First-principles data

nickel(IV) oxide (space group Pnma, no. 62) by r2SCAN meta-GGA → magnetic moment 0.00 Bohr magnetons per atom
WInO₄ (space group Cmmm, no. 65) by derived from displacements and Berry phases for the dielectric response (r²SCAN+U) → lowest IR-active phonon frequency 92 cm^-1
Y4AuAl12 (space group Im-3m) by r2SCAN meta-GGA → ρ_calc 4.49 g/cm^3, formation energy with respect to competing phases 20 meV per atom, atomisation energy per atom 4.21 eV/atom, DOS at the Fermi level 0.31 per eV per atom
rutile VO2 (space group P42/mnm) by SCAN → maximum magnetic moment on an individual atom 0.88 Bohr magnetons, saturation magnetic polarisation J_s 0.40 T, abs((N_↑ − N_↓)/(N_↑ + N_↓)) at E_F 100 %
SnInSbO₆ (space group P4₂nm, no. 102) by r2SCAN meta-GGA → magnetic moment 0.00 Bohr magnetons per atom
InAu₂Sb (space group Pm, no. 6), (010) face by r2SCAN meta-GGA (remark: perhaps lowered by a distortion) → surface energy γ 0.55 J/m^2
Ag₂Mn (space group I4/mmm, no. 139) by r²SCAN+DMFT at 600 K with a fixed double counting → sensitivity of the electrical resistivity to a factor-of-ten decrease in the assumed scattering rate 10 %, thermoelectric power factor S²σ of the paramagnetic phase at 600 K from DMFT 23.7 μW/(cm K²), electronic thermal conductivity κ_e in the paramagnetic state at 600 K from DMFT 14.1 W m-1 K-1
V₄Th₃O₁₆ (space group P2₁, no. 4) by r2SCAN meta-GGA → E_form -3.18 eV/atom
cubic SrTiO3 (space group Pm-3m), (211) surface by r2SCAN meta-GGA → surface energy γ 1.24 J/m^2
AlPtLi₂ (space group F4̄3m, no. 216) by r2SCAN meta-GGA → r2SCAN square-wire resistivity ρ (w = 8 nm, T = 300 K) 20.1 μΩ-cm
Y2O2Te (space group P-3m1) by r2SCAN meta-GGA → E_form -3.17 eV/atom
sodium sulfhydrate (space group P4/nmm, no. 129) by vdW-DF-cx → mean atomic volume 20.0 Å³/atom
Cu2MgSnSe4 (space group I-4) by r2SCAN meta-GGA → E_form -0.61 eV/atom
LaDyTi2O5S2 (space group I4mm), gap: HSE06, wavelength: 589, thickness: 500 by r²SCAN with independent particles and HSE06's gap, at long wavelengths → index of refraction n(λ → ∞) at the independent-particle level 2.39, zero-frequency birefringence at the independent-particle level 0.024
AgInS2 (space group Pna21), temperature: 600, bands: hse06, doping: 19 by Boltzmann transport with scattering in proportion to the density of states (r²SCAN's bands fitted to HSE06's, with spin-orbit coupling) → Seebeck coefficient α at 600 K for 10¹⁹ cm⁻³ electron doping with relaxation time τ ∝ 1/DOS -124 uV/K, Seebeck coefficient α at n_h = 10¹⁹ cm⁻³ and T = 600 K with relaxation time τ ∝ 1/DOS 364 uV/K
tetratitanium heptaoxide (space group P1, no. 1) by r²SCAN+U → compression modulus 186 GPa